Calculated properties

Task: estimate the DFT-r2SCAN result for a two-dimensional structure of MgV2Cl6 (C2/m) (1 monolayer) (remark: not the ground state).
Answer: electron affinity 2.9 eV

Q: What does DFT-HSE06 give for the (110) surface of Al2AsBi (I-42d) (6.4 Å film)?
A: The ionization energy is 5.1 eV.

Q: What does DFT-r2SCAN give for Sc2ZnGa(110) surface (Fm-3m) (slab thickness = 4.7 Å)?
A: The mean distance to the nearest neighbour is 2.865 Å, the distance between the film's outermost nuclei is 2.695 Å and the shortest distance between two atoms is 2.861 Å.

Q: What does DFT-r2SCAN give for Hf4ZnAlN2(11-20) surface (P-6m2) (slab thickness = 4.8 Å)?
A: The work function is 3.6 eV.

Q: What does optB86b-vdW give for a neutral S vacancy (3-fold site) in Na2NbVS4 (P-6m2) (32-atom cell) (remark: doubtful: the moment doesn't fit the electron count, so bands are partly filled on this k-mesh)?
A: The net spin moment of the cell is 3.54 μB and the largest spin moment on one atom is 1.319 μB.

Task: estimate the r2SCAN+rVV10 result for LaFeSi3(100) surface (I4mm) (slab thickness = 4.1 Å).
Answer: work function 3.7 eV

Q: What does DFT-r2SCAN give for Ni_Co in CrMn2Co (Fm-3m) (1-in-8 replacement) (remark: doubtful)?
A: The lattice constant a is 5.892 Å, the mean distance from the doped site to its 8 nearest neighbours is 2.570 Å and the change in volume per atom is 0.616 %.

Task: estimate the mBEEF result for a (100) surface slab of Fe4Ni5 (~11 Å thick ({110} of the parent cubic lattice)).
Answer: magnetic moment 1.7 μB per atom

Q: What does SG4 give for a (100) surface slab of Ba2Cu2O3 (~13 Å thick, indexed on the ordered crystal's axes, outermost Ba replaced by Pb)?
A: The electron affinity is 3.4 eV.

Task: estimate the HISS result for K2AgCoH6 (P-3m1).
Answer: computed smallest direct gap 3.802 eV

Q: What does DFT-PBEsol give for Co_Ge in cristobalite-type germanium dioxide (P4_12_12) (1-in-8 replacement)?
A: The net spin moment of the cell is 5 μB and the largest spin moment on one atom is 2.977 μB.

Q: What does DFT-r2SCAN give for Si substituting for P (site 2 of 2) in RbP2H3O6 (P-1) (1 in 4)?
A: The lattice constant a is 7.291 Å, the lattice constant b is 7.393 Å, the lattice constant c is 7.565 Å, the mean distance from the doped site to its 3 nearest neighbours is 1.597 Å and the change in volume per atom is 0.895 %.

Q: What does HISS give for a (100) surface slab of CaCo2Si2 (~10 Å thick, outermost Co replaced by Pd)?
A: The density of states within about 0.2 eV of the Fermi level is 0.344 states/eV per atom.

Task: estimate the DFT-PBEsol result for Nb4VMn5(110) surface (P4/mmm) (slab thickness = 8.5 Å) (remark: doubtful).
Answer: magnetic moment 0.3 μB per atom

Task: estimate the DFT-HSE06 result for La2Sb (P4/nmm).
Answer: density of states within about 0.2 eV of the Fermi level 0.822 states/eV per atom

Q: What does r2SCAN+SOC give for neutral Va_Ga (site 1 of 5) in Y3AgGa12 (P4/mmm) (32-atom cell, chemical potentials of the pure elements) (remark: doubtful: it includes the strain energy of another functional's geometry)?
A: The formation energy is 0.7 eV.

Q: What does DFT-PBEsol give for ordered Sr0.5Ca0.5MoO4 (I-4)?
A: The formation energy is -2.6 eV per atom.

Q: What does DFT-PBEsol give for the (101) surface of KTlCl4 (I41/a) (12.6 Å film)?
A: The ionization energy is 7.0 eV.

Q: What does MS-PBEl give for the (100) surface of CePdAl3 (I4mm) (4.3 Å film)?
A: The work function is 4.1 eV.

Task: estimate the DFT-r2SCAN result for S_P in YRu4P12 (Im-3) (1-in-24 replacement).
Answer: substitution energy -0.3 eV

Q: What does DFT (LDA) give for neutral N_i in Ir2NiCu2Al3 (Cmm2) (32-atom cell, chemical potentials of the pure elements) (remark: doubtful: it includes the strain energy of another functional's geometry)?
A: The formation energy is 0.6 eV.

Q: What does DFT-PBEsol give for TiSiGe (Pm)?
A: The bulk modulus is 130 GPa.

Q: What does DFT-HSE06 give for Pd7In(100) surface (I4/mmm) (slab thickness = 5.9 Å)?
A: The work function is 4.9 eV.

Q: What does DFT-r2SCAN give for a neutral O interstitial in GeAl2O4 (Ama2) (42-atom cell, from the pure elements)?
A: The formation energy is -1.3 eV.

Q: What does PET-OMat-S+D3(BJ) (machine-learned potential) give for K5HBr4 (I4/mmm)?
A: The volume is 34 Å³ per atom.

Q: What does r2SCAN+D3(BJ)-ATM give for Cl_S (site 1 of 3) in a sheet of ordered ZrS1.5Se0.5 (1-in-18 replacement) (remark: doubtful: it includes the strain energy of another functional's geometry)?
A: The substitution energy is -0.3 eV.

Task: estimate the DFT-r2SCAN result for Bi_Cd (site 1 of 2) in ordered Cd0.5Zn0.5S (Cm) (1-in-8 replacement).
Answer: net spin moment of the cell 1 μB and largest spin moment on one atom 0.283 μB

Q: What does MACE-MPA-0 (machine-learned potential) give for Mn6Rh5Pd (Cmmm)?
A: The formation energy is -0.2 eV per atom.

Q: What does DFT-PBEsol give for LiMgRh8Zn2Ga4 (I4/mmm)?
A: The formation energy is -0.6 eV per atom.

Task: estimate the DFT-PBEsol result for Cr4AgZnS8 (F-43m).
Answer: elastic constant C44 34.20 GPa, largest spin moment on one atom 2.633 μB and Poisson's ratio (Hill average) 0.362

Task: estimate the v2-sregTM result for Pd substituting for Ni (site 1 of 3) in Fe4PtNi3 (P4/mmm) (1 in 12).
Answer: density of states within about 0.4 eV of the Fermi level 0.676 states/eV per atom, spin polarisation near the Fermi level -49.26 %, net spin moment of the cell 53.78 μB and largest spin moment on one atom 2.835 μB

Q: What does DFT-HSE06 give for MoCo8 (I4/mmm)?
A: The largest spin moment on one atom is 1.986 μB.